Formula	Space group	Case	Theory	Remark	Result
orthorhombic silver thioarsenate	Pmn21	at 0.5 GPa	GGA-PBEsol	doubtful: the gap is so narrow that the bands may be inverted	direction-averaged hole mass m_h (harmonic mean) 0.205 m_0
tetragonal ordered Ga0.6Al0.4As	I-4m2	+1.5% uniaxial strain along [100]	r²SCAN	-	direction-averaged hole mass m_h (harmonic mean) 0.182 m_0; strain-induced change in total energy 1.834 meV per atom; uniaxial stress (+ tensile, − compressive) 1.752 GPa
monoclinic Cs2CdSnTeSe3	Cm	-	GGA-PBEsol	-	direction-averaged hole mass m_h (harmonic mean) 0.531 m_0
monoclinic Lu2ScAlO6	C2/m	-3% uniaxial strain along [010]	r2SCAN+D3(BJ)-ATM	-	direction-averaged hole mass m_h (harmonic mean) 1.167 m_0